Formula, Case, Functional, Remark, "Mean adsorption energy per N atom (N taken from gaseous NH3 minus 3/2 H2, negative if exothermic) [eV]"
layer of atomic N on the Mo/Si-terminated tetragonal MoSi2(110) surface, 5.6 N atoms/nm², rev-vdW-DF2, this method missed its lab check on pure metals, 0.00